LDA gives the (010) surface of InGaN2 [Pmc21] (17.7 Å film) an E_vac − E_VBM of 5.5 eV.

PBE+D3 predicts that the (100) surface of Te2Se [C2] (7.2 Å film) (remark: doubtful: the k-points may have missed a band edge, or a crossing of bands) has an E_vac − E_VBM of 4.9 eV.

r2SCAN predicts that the (010) surface of AlBN₂ [Pmc2₁] (20.1 Å film) has an E_vac − E_VBM of 5.4 eV.

PBEsol gives the (010) surface of gamma-YPS (10.8 Å film) an E_vac − E_VBM of 6.5 eV.